DFT results

Sn4CuPd2 in R-3m, [0001]–[1-100] shear strain: +5.4%; WC; calculated bandgap: 0.00 eV
TlKSeS in Ima2, uniaxial strain ε = +2.25% along [010]; HISS+SOC; calculated bandgap: 2.39 eV
SrMg2Zr2O7 in Imm2; HSE; calculated bandgap: 4.80 eV
GaGeO3 in P-31m, -3.6% uniaxial strain along [11-20]; r²SCAN; calculated bandgap: 3.15 eV